Computed values

FCC Cu grain boundary (Σ9, asymmetric tilt, axis [1-10], planes (111)/(-1-15))
functional: RPBE
remark: not checked against measurements; a lower structure may exist; may depend on the cell's size
work of separation, W_sep: 1.88 J/m²

[1-10](116) symmetric tilt grain boundary in C11b-type WSi2
functional: RPBE
remark: not checked against measurements
work of separation, W_sep: 3.70 J/m²

the Σ83 (735)[11-2] symmetric tilt grain boundary in rock-salt HfN
functional: GGA-PBEsol
remark: not checked against measurements
work of separation, W_sep: 3.32 J/m²

the bcc Mo(110) / 12.5 Cl atoms per nm² / bcc Mo(110) junction, listed from the bottom up, close-packed rows parallel
functional: RPBE
remark: the same calculation in r2SCAN missed its lab check; an idealized interface; a small or negative work is unsure
W_sep,min: -0.04 J/m²

the (011) twin boundary in monoclinic ZrO2
functional: HSE
remark: not checked against measurements; the cut leaves faces that lie above the crystal's plain ones; may depend on the cell's size
work of separation, W_sep: 2.64 J/m²

junction of two bcc W(110) electrodes separated by Cl at 3.5 atoms per nm², listed from the bottom up, close-packed rows parallel
functional: r²SCAN
remark: this method missed its lab check; an idealized interface; a lower structure may exist
W_sep,min: 3.77 J/m²

Σ17 (410)[001] symmetric tilt grain boundary in CsCl-type RhAl
functional: GGA-PBEsol
remark: not checked against measurements
work of separation, W_sep: 3.91 J/m²

Σ21 (4-21)[11-2] symmetric tilt grain boundary in fluorite CoSi2
functional: RPBE
remark: not checked against measurements; may include another fault beside the boundary; a lower structure may exist; may depend on the cell's size
work of separation, W_sep: 2.53 J/m²

Ta (bcc) Σ57[1-10](558) STGB
functional: r²SCAN
remark: not checked against measurements; may depend on the cell's size
work of separation, W_sep: 4.84 J/m²

Σ3 (55-7)/(-1-13)[1-10] asymmetric tilt grain boundary in fcc Al
functional: RPBE
remark: not checked against measurements; a lower structure may exist
work of separation, W_sep: 1.32 J/m²

(31-44) twin boundary of WC-structured MoP
functional: GGA-PBEsol
remark: not checked against measurements
work of separation, W_sep: 3.10 J/m²

the fcc Rh(111) / 12.4 C atoms per nm² / fcc Rh(111) junction, listed from the bottom up, close-packed rows parallel, the two leads twinned
functional: GGA-PBEsol
remark: the same calculation in r2SCAN missed its lab check; an idealized interface; a lower structure may exist
W_sep,min: 4.07 J/m²

the MnP-type PtSi(010) / 3 O atoms per nm² / MnP-type PtSi(010) junction, listed from the bottom up, close-packed rows parallel
functional: GGA-PBEsol
remark: the same calculation in r2SCAN missed its lab check; an idealized interface; the parted faces rebuild; a lower structure may exist
W_sep,min: 2.64 J/m²

Σ31 (651)[-111] symmetric tilt grain boundary in diamond-cubic Si
functional: r²SCAN
remark: not checked against measurements; may depend on the cell's size
work of separation, W_sep: 2.80 J/m²

(31-42) twin boundary in hcp zirconium
functional: RPBE
remark: not checked against measurements; may depend on the cell's size; the boundary is a wide layer
work of separation, W_sep: 2.55 J/m²

Σ31 (51-60)[0001] symmetric tilt grain boundary in hcp Ru
functional: GGA-PBEsol
remark: not checked against measurements; a lower structure may exist
work of separation, W_sep: 5.25 J/m²

Sigma 3 (77-5)/(-1 -1 11)[1-10] asymmetrical tilt GB in MgO with the NaCl structure
functional: r²SCAN
remark: not checked against measurements; a lower structure may exist
work of separation, W_sep: 1.80 J/m²

(20-21) TB in WC (WC type)
functional: r²SCAN
remark: not checked against measurements
work of separation, W_sep: 5.10 J/m²

Σ7 (312) twin boundary in B20 CoSi
functional: r²SCAN
remark: not checked against measurements; r2SCAN probably overstates its magnetism
work of separation, W_sep: 3.53 J/m²

the (10-11)[1-210] symmetric tilt grain boundary in hcp Re
functional: r²SCAN
remark: not checked against measurements
work of separation, W_sep: 6.80 J/m²

the Σ21 (4-21)[11-2] symmetric tilt grain boundary in fcc Au
functional: RPBE
remark: not checked against measurements
work of separation, W_sep: 1.05 J/m²

C40 NbSi2(0001)/C40 NbSi2(0001) interface with 6.7 × 10¹⁴ Cl atoms/cm², listed from the bottom up, close-packed rows parallel
functional: r²SCAN
remark: this method missed its lab check; an idealized interface; the parted faces rebuild; it has moments that may be an artifact
W_sep,min: 0.50 J/m²

the Σ11 (332)[1-10] symmetric tilt grain boundary in L12 Al3Sc
functional: GGA-PBEsol
remark: not checked against measurements; a lower structure may exist; may depend on the cell's size
work of separation, W_sep: 2.18 J/m²

(-311) twinning boundary in the β polymorph of Ga2O3
functional: HSE
remark: not checked against measurements
work of separation, W_sep: 2.33 J/m²

symmetric Σ59 [1-10] (553) tilt grain boundary of fcc-Ir
functional: RPBE
remark: not checked against measurements
work of separation, W_sep: 3.24 J/m²

Σ25 (710)[001] symmetric tilt grain boundary in β-Sn
functional: r²SCAN
remark: not checked against measurements; r2SCAN puts another bulk phase lower; a lower structure may exist; the cut leaves faces that lie above the crystal's plain ones; may depend on the cell's size; the boundary is a wide layer
work of separation, W_sep: 0.73 J/m²

fcc Ag with a Σ19 (532)[-111] symmetric tilt grain boundary
functional: RPBE
remark: not checked against measurements
work of separation, W_sep: 0.89 J/m²

Σ27 (115)[1-10] symmetric tilt grain boundary in CsCl-type NiAl
functional: RPBE
remark: not checked against measurements
work of separation, W_sep: 3.08 J/m²

TiSi2(001)/F/TiSi2(001) sandwich structure (C54 TiSi2, 6.8 F atoms per nm²), listed from the bottom up, close-packed rows parallel, with a the shortest axis and c the longest
functional: RPBE
remark: the same calculation in r2SCAN missed its lab check; an idealized interface; the parted faces rebuild; a lower structure may exist
W_sep,min: 0.59 J/m²

Σ25 (534)[11-2] symmetric tilt grain boundary in CsCl-type RuAl
functional: RPBE
remark: not checked against measurements
work of separation, W_sep: 3.64 J/m²

fluorite-type NiSi2(111)/O (8 nm⁻²)/NiSi2(111) junction with both leads Si-terminated, listed from the bottom up, close-packed rows parallel, the two leads twinned
functional: r²SCAN
remark: this method missed its lab check; an idealized interface; the parted faces rebuild
W_sep,min: 1.47 J/m²

Σ5 (110)/(7-10)[001] asymmetric tilt grain boundary in bcc Nb
functional: GGA-PBEsol
remark: not checked against measurements; the work of separation may be too high; may not be converged; may depend on the cell's size
work of separation, W_sep: 3.62 J/m²